Simulation summary

formula & space group & functional & formation energy [eV per atom] \\
\hline
yttrium platinum germanide (Y$_3$PtGe$_3$) & No. 12 & r²SCAN & -1.08 \\
calcium ruthenium telluride (Ca$_6$RuTe$_2$) & No. 189 & r2SCAN+rVV10 & -0.74 \\
GaCu$_2$DySr$_2$O$_7$ & No. 46 & r2SCAN+U & -2.44 \\
intermetallic Tb$_4$Co$_3$Ga$_{16}$ & No. 123 & r²SCAN & -0.53 \\
calcium iridium copper silicide (CaIrCuSi$_2$) & No. 119 & r²SCAN & -0.66 \\
yttrium platinum copper germanide (Y$_2$PtCu$_3$Ge$_4$) & No. 115 & r²SCAN & -0.60 \\
barium copper manganese fluoride (Ba$_2$CuMn$_2$F$_{14}$) & No. 15 & r2SCAN+U & -3.01 \\
La3Ga5HfO14 & P321 & r²SCAN & -2.89 \\